Calculated properties

When KNbWO6 [P3] is calculated with r²SCAN, for one domain at 0 K, the absolute value of the piezoelectric charge constant d_33 along the c axis is 0.3 pC/N.